LDA run on ordered GaTe0.5Se0.25S0.25, freestanding sheet, biaxial in-plane strain ε = -2.4% (remark: doubtful) finished: E_vac − E_VBM = 5.33 eV
PBE run on InSbSeTe2, freestanding sheet, keeping the BiSbSeTe2 lattice (remark: doubtful) finished: E_vac − E_VBM = 5.45 eV
r2SCAN run on copper tungsten sulfide (Cu2WS4), freestanding sheet, biaxial in-plane strain ε = +1% finished: E_vac − E_VBM = 5.88 eV
HSE06@PBE run on In2GaTe3, freestanding sheet finished: E_vac − E_VBM = 5.71 eV
MS2 run on W2S3Se, sheet, +1% biaxial strain in its plane (remark: doubtful) finished: E_vac − E_VBM = 5.87 eV
HSE06@PBE run on CaZnCl4, freestanding sheet, biaxial in-plane strain ε = +0.75% finished: E_vac − E_VBM = 8.96 eV
r2SCAN run on germanium monosulfide (GeS), freestanding sheet finished: E_vac − E_VBM = 5.35 eV
r²SCAN+D4 run on BiSbS3, freestanding sheet (remark: doubtful) finished: E_vac − E_VBM = 6.34 eV
PBE run on tin diselenide (SnSe2), freestanding sheet finished: E_vac − E_VBM = 6.05 eV
LDA run on Bi2Ga2As3Br3, sheet (remark: doubtful) finished: E_vac − E_VBM = 5.73 eV
PBEsol run on ordered HfSeTe0.25S0.75, freestanding sheet (remark: doubtful) finished: E_vac − E_VBM = 5.45 eV
optB88-vdW run on BiSb3S6, sheet finished: E_vac − E_VBM = 6.46 eV
HSE06@PBE run on ordered As2S0.5Se2.5, freestanding sheet finished: E_vac − E_VBM = 5.51 eV
PBE run on MoO3, sheet finished: E_vac − E_VBM = 8.49 eV
HSE06 run on nickel dioxide (NiO2), freestanding sheet, biaxial in-plane strain ε = +3% (remark: doubtful: the step to a band edge, which was taken from another method's bands, may not hold here) finished: E_vac − E_VBM = 9.52 eV
PBE run on GeSb2S4, freestanding sheet (remark: doubtful) finished: E_vac − E_VBM = 6.04 eV
PW91+SOC run on Bi3AsSe6, sheet, +4.8% uniaxial strain along a shortest lattice vector (remark: doubtful) finished: E_vac − E_VBM = 5.90 eV
HSE06 run on GeSSe, freestanding sheet, keeping the HfSSe lattice (remark: doubtful) finished: E_vac − E_VBM = 7.02 eV
PBE run on VSSe, freestanding sheet (remark: doubtful) finished: E_vac − E_VBM = 5.80 eV
PBEsol run on platinum diselenide (PtSe2), freestanding sheet finished: E_vac − E_VBM = 5.72 eV
PBE+SOC run on ordered HfS1.5Se0.5, freestanding sheet finished: E_vac − E_VBM = 5.84 eV
RPBE run on antimony(III) telluride (Sb2Te3), freestanding sheet finished: E_vac − E_VBM = 4.95 eV
rSCAN run on ZrSn3S8, freestanding sheet, biaxial in-plane strain ε = +1.2% finished: E_vac − E_VBM = 7.11 eV
HSEsol run on HSnPO3, freestanding sheet finished: E_vac − E_VBM = 6.80 eV
PBEsol run on CdGeCl6, freestanding sheet finished: E_vac − E_VBM = 7.67 eV
PBEsol run on WMoSe4, sheet finished: E_vac − E_VBM = 5.25 eV
HSE06 run on ordered Hf0.5Zr0.5Se2, freestanding sheet, uniaxial ε = +1% along the shortest lattice translation finished: E_vac − E_VBM = 5.90 eV
r²SCAN+SOC run on WSSe, freestanding sheet finished: E_vac − E_VBM = 5.34 eV
rev-vdW-DF2 run on Hf2TiS3Se3, sheet (remark: doubtful) finished: E_vac − E_VBM = 5.78 eV
PBEsol run on CaGeBr5Cl, freestanding sheet finished: E_vac − E_VBM = 7.19 eV
HSE06 run on Mo2Se3Te, sheet (remark: doubtful) finished: E_vac − E_VBM = 5.36 eV
HSE06 run on copper(II) fluoride (CuF2), freestanding sheet finished: E_vac − E_VBM = 9.85 eV